Simulation summary

Pd3Sn2S2 (space group R-3m, rhombohedral) by r2SCAN → ΔH_f -0.45 eV per atom
BeHg3Te4 (space group I-42m, tetragonal) by PET-OMat-S (machine-learned potential) → ΔH_f -0.20 eV per atom
NaZnAs (space group P63mc) by r2SCAN (remark: doubtful: it includes the strain energy of another functional's geometry) → ΔH_f -0.49 eV per atom
GaAlN2 (space group Pmn21, orthorhombic) by PET-OMat-S (machine-learned potential) → ΔH_f -0.99 eV per atom